DFT results

We ran r2SCAN+rVV10 on ordered Rb$_{0.5}$K$_{0.5}$NpCl$_{4}$ [P$\bar{1}$] and found that its hole effective mass along a is 29 m0.
We ran r2SCAN+U on Ca$_{3}$Cr$_{2}$Si$_{4}$O$_{14}$ [C2/c] and found that its hole eff. mass (c direction) is 2.1 m0 and its hole effective mass along [010] is 43 m0.
When Li$_{2}$ZnW$_{2}$O$_{8}$ [P$\bar{1}$] is calculated with DFT-r2SCAN, the hole effective mass along a direction 7° from [111] is 0.52 m0, the hole effective mass at 13° from the a axis is 1.6 m0 and the hole effective mass along a direction 17° from [01$\bar{1}$] is 42 m0.
When Ca2TeF2 [I4/mmm] is calculated with DFT-r2SCAN, the m$_{h}$ (∥ ab) is 0.35 m0.
When yttrium oxyorthogermanate [C2/c] is calculated with DFT-r2SCAN, the hole eff. mass (c direction) is 1.5 m0 and the hole effective mass along [010] is 14 m0.
We ran DFT-r2SCAN on Na3NiCr3S8 [R-3m] and found that its m$_{h}$ (∥ ab) is 2.0 m0 and its hole eff. mass (c direction) is 31 m0.
When PaOSeI [R3m] is calculated with r2SCAN+rVV10, the m$_{h}$ (∥ ab) is 0.55 m0 and the hole eff. mass (c direction) is 2.7 m0.
We ran DFT-r2SCAN on EuMo2O8Tl [P4/nnc, tetragonal] and found that its m$_{h}$ (∥ ab) is 3.9 m0 and its hole eff. mass (c direction) is 3.0 m0.
When SrGa2Si2O8 [C2/c] is calculated with DFT-r2SCAN, the hole effective mass along a direction 11° from [10$\bar{1}$] is 6.2 m0, the hole effective mass along a direction 14° from [101] is 22 m0 and the hole effective mass along [010] is 39 m0.
We ran r2SCAN+U on CuMgMn3O8 [C2/m] and found that its hole effective mass along a is 1.3 m0, its hole effective mass along [010] is 3.6 m0 and its hole effective mass perpendicular to the ab plane is 24 m0.
We ran DFT-r2SCAN on marcasite FeS2 [Pnnm] and found that its hole effective mass along a is 0.57 m0, its hole effective mass along [010] is 1.6 m0 and its hole eff. mass (c direction) is 2.2 m0.
We ran r2SCAN+rVV10 on In(NO$_{3}$)$_{3}$·5H$_{2}$O [C2/c] and found that its hole effective mass along a direction 21° from [101] is 17 m0 and its hole effective mass along [010] is 27 m0.
We ran r2SCAN+rVV10 on Cs$_{2}$LaUSe$_{4}$ [P2/m] and found that its hole effective mass along a is 1.2 m0, its hole effective mass along [010] is 5.0 m0 and its hole effective mass perpendicular to the ab plane is 33 m0.
We ran DFT-r2SCAN on ordered Rb$_{0.5}$K$_{1.5}$TeO$_{3}$ [P321] and found that its m$_{h}$ (∥ ab) is 7.5 m0 and its hole eff. mass (c direction) is 5.6 m0.
We ran r2SCAN+rVV10 on EuCl$_{3}$·6H$_{2}$O [P2/c] and found that its effective mass of holes at 13° to the bc-plane normal is 3.6 m0 and its effective hole mass along a direction tilted 13° from the c axis is 44 m0.
We ran DFT-r2SCAN on Tl$_{2}$Ra$_{2}$Cu$_{2}$HgO$_{8}$ [I4mm] and found that its m$_{h}$ (∥ ab) is 1.8 m0.
When Cs2Np2VSe6 [C2/m] is calculated with r2SCAN+rVV10, the hole effective mass along [010] is 12 m0, the hole effective mass at 8° from the a axis is 15 m0 and the hole effective mass m$_{h}$* at 8° from the (001) normal is 23 m0.
When C$_{7}$H$_{5}$Cl$_{2}$O$_{2}$Re [P2$_{1}$/m] is calculated with r2SCAN+rVV10, the hole eff. mass (c direction) is 1.9 m0 and the hole effective mass along [010] is 17 m0.
When CoAuF6 [P-1] is calculated with r2SCAN+U+rVV10, the m$_{h}$* (12° from b*) is 1.2 m0 and the hole effective mass along a direction 15° from [10$\bar{1}$] is 45 m0.
We ran DFT-r2SCAN on ordered Rb$_{2}$Mg$_{0.5}$Cd$_{0.5}$Pb [C2/m] and found that its hole effective mass along [010] is 0.65 m0, its hole effective mass m$_{h}$* at 18° from the (001) normal is 1.4 m0 and its hole effective mass at 18° from the a axis is 3.8 m0.
We ran DFT-r2SCAN on LiAgRuCl6 [P-31c] and found that its m$_{h}$ (∥ ab) is 3.2 m0 and its hole eff. mass (c direction) is 3.7 m0.
When Rb3PuCl7 [Cm] is calculated with r2SCAN+rVV10, the hole effective mass m$_{h}$* at 2° from the (001) normal is 1.5 m0 and the hole effective mass along [010] is 7.9 m0.
When LiAmCl$_{4}$ [I4$_{1}$/a] is calculated with DFT-r2SCAN, the m$_{h}$ (∥ ab) is 4.9 m0 and the hole eff. mass (c direction) is 35 m0.
We ran r2SCAN+rVV10 on Li$_{2}$TlPdBr$_{6}$ [P$\bar{1}$] and found that its effective mass of holes at 22° to the bc-plane normal is 0.93 m0, its effective hole mass along a direction tilted 37° from the c axis is 3.0 m0 and its effective mass of holes at 32° to the b-axis is 10 m0.
We ran DFT-r2SCAN on BaCmSi$_{4}$N$_{7}$ [P6$_{3}$mc] and found that its m$_{h}$ (∥ ab) is 1.3 m0.
When CsCeHgS$_{3}$ [Cmcm] is calculated with r2SCAN+rVV10, the hole effective mass along a is 30 m0.
When C$_{8}$H$_{19}$ClGaN [P$\bar{1}$] is calculated with r2SCAN+rVV10, the hole effective mass along a direction 11° from [01$\bar{1}$] is 1.1 m0 and the hole effective mass along a direction 12° from [011] is 3.7 m0.
We ran r2SCAN+rVV10 on Cu2Rb2Se4U [C2/m, monoclinic] and found that its hole effective mass along [010] is 0.57 m0.
When Na$_{3}$Y$_{3}$PtO$_{8}$ [R$\bar{3}$m] is calculated with DFT-r2SCAN, the m$_{h}$ (∥ ab) is 2.3 m0 and the hole eff. mass (c direction) is 7.1 m0.
We ran r2SCAN+rVV10 on Zn$_{2}$(O$_{2}$)F$_{4}$ [C2/m] and found that its hole effective mass along a is 4.2 m0 and its hole effective mass along [010] is 12 m0.
When K$_{4}$FeO$_{4}$ [P$\bar{1}$] is calculated with r2SCAN+U, the hole effective mass along [010] is 2.8 m0.
We ran r2SCAN+rVV10 on Cs2Mg2S3 [C2/m] and found that its hole effective mass along [010] is 0.90 m0, its hole effective mass m$_{h}$* at 23° from the (001) normal is 16 m0 and its hole effective mass along a direction 2° from [10$\bar{1}$] is 28 m0.